DFT results

According to PBEsol, a (010) slab of CrAl (space group Pnma) (8.3 Å film) (remark: doubtful) has a work function of 4.6 eV.
According to MACE-MPA-0 (machine-learned potential), a neutral Ni vacancy (site 2 of 2) in MnNi6Zn (space group P-6m2) (24-atom cell, from the pure elements) has a formation enthalpy of 1.3 eV.
At the PBEsol level, an As-for-P substitution in Sr2CaP2O8 (space group R-3m) (1 in 8) shows a ΔE_sub of 4.2 eV.
At the HSE12s level, a thin (100)-oriented layer of Co3Si (about 8 Å thick, with Ni for the outermost Co) (remark: doubtful) shows a work function of 4.3 eV.
At the optPBE-vdW level, a Pb-for-Ge substitution in BeCdGeO4 (space group I-4) (1 in 5) (remark: doubtful: it includes the strain energy of another functional's geometry) shows a ΔE_sub of 3.6 eV.
At the r²SCAN+D3(BJ)-ATM level, Sc2AsS (space group R-3m) shows a computed band gap E_g of 0.0 eV.
According to HSE06+D3(BJ), a sheet of Nb2RhS6 (space group C2/m) (1 layer) has a computed band gap E_g of 0.0 eV.
At the LDA level, a Sb-for-Cd substitution in hexagonal LiCdBO3 (1 in 6) (remark: doubtful: it includes the strain energy of another functional's geometry) shows a ΔE_sub of 2.3 eV.
According to OFR2, neutral Mg on the In site in Mg3Pd4In2 (space group P-3m1) (36-atom cell) has a DOS near E_F (about ±0.4 eV) of 0.374 states/eV per atom.
According to r²SCAN+rVV10, a (100) slab of SiSn (space group Pmna) (8.3 Å film, hydrogen-capped) has a γ (relative to bulk and molecular H2) of 0.275 J/m².
At the PET-OMAD-S (machine-learned potential) level, Cs2Y2S3Te (space group P3m1) (remark: without LO-TO splitting) shows a top zone-centre optical mode of 279 cm-1.
At the HSE06 level, a (110) slab of Ti3Ni5 (space group P4/mmm) (10.8 Å film) shows a computed band gap E_g of 0.0 eV.
According to OFR2, the (001) surface of In3Te (space group Pnma) (9.7 Å film) (remark: doubtful) has a DOS near E_F (about ±0.2 eV) of 0.410 states/eV per atom.
At the r2SCAN level, NbMoRu6 (space group P4/mmm) shows a DOS near E_F (about ±0.4 eV) of 0.997 states/eV per atom.
At the HISS level, a (010) slab of Pb6Se5 (space group C2/m) (12.6 Å film) (remark: doubtful: this k-mesh is coarse for a metal) shows a valence band maximum below the vacuum level of 4.6 eV.
At the PET-OMAD-S (machine-learned potential) level, Ca2Ag3AuSi2S8 (space group P2) shows an average volume per atom of 21 Å³/atom.
According to PBEsol, Sn substituting for Bi in a sheet of SiBiTe3 (1 in 6) (remark: doubtful) has a work function of 4.8 eV.
According to r²SCAN+D3(BJ), TaMoS4 (space group Pmma) has a DOS near E_F (about ±0.4 eV) of 0.432 states/eV per atom.
At the HSE06 level, a neutral native Ga interstitial in GaBP2 (space group Pm) (24-atom cell) shows a computed largest spacing between adjacent energy levels near the Fermi level of 0.955 eV and a computed electronic gap between occupied and empty levels of 0.000 eV.
According to r2SCAN, a (10-10) slab of Pd6Sb2P (space group P-62m) (18.0 Å film) has a work function of 4.7 eV.
According to r2SCAN, a (100) slab of CaRuSn (space group P4/nmm) (9.0 Å film) has an average nearest-neighbor distance of 2.733 Å, a slab thickness between the outermost nuclei of 6.888 Å and a minimum nearest-neighbour distance of 2.601 Å.
According to mBEEF, an Au-for-Pd substitution in Ca2PdNi3As4 (space group P-4m2) (1 in 4) (remark: doubtful: it includes the strain energy of another functional's geometry) has a ΔE_sub of 0.7 eV.
According to MACE-MPA-0 (machine-learned potential), Zr3Pd2NiAl3 (space group P-62m) (remark: doubtful: it relaxed to a cell whose proportions differ from the given one's by over 8%) has a Voigt–Reuss–Hill shear modulus of 37.89 GPa, a Young's modulus (Voigt–Reuss–Hill average) of 103.3 GPa, an elastic tensor component C11 of 174.9 GPa, an elastic tensor component C12 of 92.71 GPa, an elastic tensor component C13 of 115.7 GPa and an elastic tensor component C33 of 134.0 GPa.
According to r2SCAN, Ru2CoNi2Al5 (space group P4mm) has a formation energy per atom of -0.7 eV per atom.
According to r²SCANh+SOC, MgHgZn2Se2S2 (space group Cm) has a computed band gap E_g of 2.0 eV.
At the HSE06 level, Sc4IrNi2 (space group R-3m) (remark: doubtful: it includes the strain energy of another functional's geometry) shows a formation energy per atom of -0.7 eV per atom.
At the r2SCAN level, a (110) slab of Ta2VFe (space group P4/mmm) (8.7 Å film) shows a DOS near E_F (about ±0.2 eV) of 0.942 states/eV per atom, a degree of spin polarisation around E_F of -9.27 % and a highest spin moment of any atom of 1.651 μB.
At the SevenNet-0 (machine-learned potential) level, a (101) slab of PtTe (space group P42/mmc) (3.4 Å film) shows a surface energy σ of 0.6 J/m².
At the HSE06 level, Zr2V3Ir (space group P63/mmc) shows a DOS near E_F (about ±0.4 eV) of 0.615 states/eV per atom.
According to HSE06, a thin (11-20)-oriented layer of Y2CuAs2 (about 8 Å thick (on the ordered crystal's own axes)) has a computed band gap E_g of 0.0 eV.
At the HLE17 level, a (11-20) slab of CsHSe (space group R3m) (16.8 Å film) shows a CBM depth below vacuum of 1.7 eV.
At the PBEsol level, Pt2AuCu5 (space group I4/mmm) shows a DOS near E_F (about ±0.4 eV) of 0.440 states/eV per atom.